Calculated properties

At the MACE-MPA-0 (machine-learned potential) level, Ge2C [I-4m2] shows a volume of 15.0 Å³/atom.
At the r2SCAN+D3(BJ)-ATM level, a (001)-oriented surface of ScAsSe [Pnma] (4.5 Å film) shows an electron affinity of 5.12 eV.
According to PBEsol, a S dopant on an O site (3-fold site) in Ni5O8 [R-3m] (1 in 16) (remark: doubtful) has a lattice constant a of 5.694 Å, a lattice constant c of 14.04 Å, a mean distance from the doped site to its 3 nearest neighbours of 2.178 Å and a change in volume per atom of 1.796 %.
At the LDA level, a neutral missing Se atom in alpha-BiSeO3Cl (24-atom cell) shows a theoretical widest gap near the Fermi level of 1.508 eV and a theoretical gap between filled and empty levels of 1.508 eV.
At the PBEsol level, a (100)-oriented surface of Co2NiAl5 [I4mm] (9.9 Å film) shows a work function of 4.55 eV.
At the PBEsol level, the (110) surface of Zr2CrZn [P4/mmm] (4.6 Å film) shows a net magnetic moment of 0.16 μB/atom.
According to MACE-MPA-0 (machine-learned potential), Nb4BSi [P4/mcc] has a shear modulus (Hill average) of 103.1 GPa, a Young's modulus (Hill average) of 266.1 GPa, an elastic constant C11 of 319.6 GPa, an elastic constant C12 of 130.7 GPa, an elastic constant C13 of 177.2 GPa and an elastic constant C33 of 301.4 GPa.
According to PBEsol, a (110)-oriented film of HfTiMnRh (about 9 Å thick, with Re for the outermost Mn) has a theoretical band gap of 0.00 eV.
At the HSE06 level, an I dopant on a Te site (site 1 of 4) in TiMo3Te8 [Cm] (1 in 16) shows a density of states within about 0.4 eV of the Fermi level of 0.202 states/eV per atom.
According to r2SCAN+SOC, HfTa2V3C6 [P4mm] has a density of states within about 0.4 eV of the Fermi level of 0.476 states/eV per atom.
According to BEEF-vdW, Ta substituting for Ti in Ti3AlC [Pm-3m] (1 in 24) has a density of states within about 0.4 eV of the Fermi level of 0.733 states/eV per atom.
According to vdW-DF2, MgZrCo4 [F-43m] has a density of states within about 0.4 eV of the Fermi level of 1.221 states/eV per atom, a spin polarisation near the Fermi level of -38.91 % and a largest spin moment on one atom of 0.836 μB.